Simulation summary

1. In-Ga-Zn oxide (amorphous, 3:1:2 metal atomic ratio), O atom (bonded to 2 In and 2 Zn; 3.29 Å from the defect) at interstitial H (charge -1; as a hydroxyl; nearest metals Zn at 2.4 Å, Zn at 2.4 Å, Zn at 2.5 Å, In at 2.8 Å and In at 2.9 Å): DFT-r2SCAN (remark: such values missed their lab check; a learned potential made the glass; metals trap two of the electrons, and in HSE06 such forms are almost never as stable as charge +1) quadrupole coupling C_Q of ¹⁷O -0.95 MHz, field-gradient asymmetry η 0.75
2. a-InGaZnO<sub>4</sub> (low density, 5.53 g/cc), O atom (bonded to 1 In, 2 Ga and 1 Zn; 3.83 Å from the defect) at interstitial H (charge +1; as a hydroxyl; nearest metals In at 2.6 Å, In at 2.6 Å, Zn at 2.8 Å, Ga at 3.0 Å and Ga at 3.0 Å): HSE06 on r2SCAN geometries (remark: such values missed their lab check; a learned potential made the glass) quadrupole coupling C_Q of ¹⁷O -1.29 MHz
3. In-Ga-Zn oxide (amorphous, 4:2:3 metal atomic ratio), O atom (bonded to 1 Ga and 3 Zn at 1.94 to 2.11 Å), non-defective cell, melt-quench realization 4: LAK on r2SCAN geometries (remark: such values missed their lab check; a learned potential made the glass) quadrupole coupling C_Q of ¹⁷O 2.83 MHz
4. In-Ga-Zn oxide (amorphous, 2:1:1 metal atomic ratio), O atom (bonded to 3 In and 1 Ga; 2.76 Å from the defect) at interstitial H (charge +1; as a hydroxyl; nearest metals In at 2.6 Å, In at 2.8 Å, In at 2.8 Å, In at 3.0 Å and Ga at 3.1 Å): HSE06 on r2SCAN geometries (remark: such values missed their lab check; a learned potential made the glass; the sign means little, as η is near 1) quadrupole coupling C_Q of ¹⁷O 2.70 MHz
5. In-Ga-Zn oxide (amorphous, 1:1:2 metal atomic ratio), O atom (bonded to 1 Ga and 2 Zn; 3.45 Å from the defect) at interstitial H (charge -1; as a hydroxyl; nearest metals Zn at 2.4 Å, Ga at 2.6 Å, Ga at 2.7 Å, Zn at 3.0 Å and Ga at 3.0 Å): HSE06 on r2SCAN geometries (remark: such values missed their lab check; a learned potential made the glass; metals trap two of the electrons, and in HSE06 such forms are almost never as stable as charge +1) quadrupole coupling C_Q of ¹⁷O 6.03 MHz
6. In-Ga-Zn oxide (amorphous, 1:3:2 metal atomic ratio), O atom (bonded to 1 In and 2 Ga; 3.07 Å from the defect) at interstitial H (charge -1; as a hydroxyl; nearest metals Zn at 2.6 Å, Ga at 2.6 Å, Ga at 2.7 Å, In at 3.3 Å and In at 3.3 Å): LAK on r2SCAN geometries (remark: such values missed their lab check; a learned potential made the glass; metals trap two of the electrons, and in HSE06 such forms are almost never as stable as charge +1; the sign means little, as η is near 1) quadrupole coupling C_Q of ¹⁷O -2.51 MHz
7. amorphous In-Ga-Zn oxide (In:Ga:Zn = 1:2:1), O atom (bonded to 2 In, 1 Ga and 1 Zn; 3.48 Å from the defect) at interstitial H (charge +1; as a hydroxyl; nearest metals Zn at 2.3 Å, Ga at 2.5 Å, In at 2.7 Å, Zn at 2.8 Å and Ga at 3.0 Å): HSE06 on r2SCAN geometries (remark: such values missed their lab check; a learned potential made the glass; includes a lasting rearrangement of the glass) quadrupole coupling C_Q of ¹⁷O 1.36 MHz
8. amorphous In-Zn oxide (In:Zn = 5:1), O atom (bonded to 4 In; 3.99 Å from the defect) at interstitial H (charge +1; as a hydroxyl; nearest metals In at 2.6 Å, In at 2.7 Å, In at 2.9 Å, In at 3.0 Å and In at 3.2 Å): DFT-r2SCAN (remark: such values missed their lab check; a learned potential made the glass) quadrupole coupling C_Q of ¹⁷O 2.45 MHz, field-gradient asymmetry η 0.81
9. In-Ga-Zn oxide (amorphous, 2:1:2 metal atomic ratio), O atom (bonded to 2 Ga and 2 Zn at 1.87 to 2.06 Å), non-defective cell, melt-quench realization 3: LAK on r2SCAN geometries (remark: such values missed their lab check; a learned potential made the glass) quadrupole coupling C_Q of ¹⁷O 2.33 MHz
10. In-Ga-Zn oxide (amorphous, 2:3:1 metal atomic ratio), O atom (bonded to 1 In and 2 Ga; 2.79 Å from the defect) at an O vacancy holding one H (charge -1; as H on metal; the missing O was bonded to 1 In and 2 Ga; nearest metals Ga at 1.6 Å, Ga at 2.2 Å, In at 2.5 Å, Ga at 2.7 Å and Ga at 3.5 Å): LAK on r2SCAN geometries (remark: such values missed their lab check; a learned potential made the glass; it may ionize in a larger cell; metals trap two of the electrons, and in HSE06 such forms are almost never as stable as charge +1) quadrupole coupling C_Q of ¹⁷O 3.46 MHz
11. In-Ga-O in the amorphous phase (In:Ga at. ratio 1:1), O atom (bonded to 2 In and 2 Ga; to 2 In and 1 Ga without the defect; 2.58 Å from the defect) at interstitial H (charge -1; as H on metal; nearest metals In at 1.9 Å, In at 2.0 Å, Ga at 2.6 Å, In at 2.9 Å and Ga at 3.4 Å): LAK on r2SCAN geometries (remark: such values missed their lab check; a learned potential made the glass; usually not the lowest form at this charge; includes a lasting rearrangement of the glass) quadrupole coupling C_Q of ¹⁷O -2.80 MHz
12. In-Ga-Zn oxide (amorphous, 1:4:1 metal atomic ratio), O atom (bonded to 3 Ga; 3.72 Å from the defect) at an O vacancy holding one H (charge -1; as H on metal; the missing O was bonded to 1 In and 2 Ga; nearest metals Ga at 1.7 Å, In at 1.8 Å, Ga at 2.3 Å, Ga at 3.2 Å and Ga at 3.3 Å): DFT-r2SCAN (remark: such values missed their lab check; a learned potential made the glass; metals trap two of the electrons, and in HSE06 such forms are almost never as stable as charge +1) quadrupole coupling C_Q of ¹⁷O 6.52 MHz, field-gradient asymmetry η 0.22